First-principles data

The B$_\text{C}$–C$_\text{i}$ complex in 4H-SiC (4H polytype, charge -1, on the C site with 4 Si at 1.89 Å, atom: B with 1 C at 1.45 Å and 2 Si at 1.88 to 1.89 Å, part of the defect) was studied in DFT (r2SCAN), where its ground-state Bader charge of B equals -0.53 e. A B atom (bonded to 3 Cl, and to 3 Mo of the surface) of intact adsorbed BCl3 on clean Mo(110) (coverage 0.89 per nm²) was studied in r2SCAN on r2SCAN+rVV10 geometries (remark: at best metastable, as a reacted form is lower), where its ground-state Bader charge of B equals 1.10 e, its Bader charge of B with the core hole (hole charge included) equals 0.00 e and its adsorbate's uptake of Bader electrons in response to core ionisation (overstates the charge transfer) equals 0.87.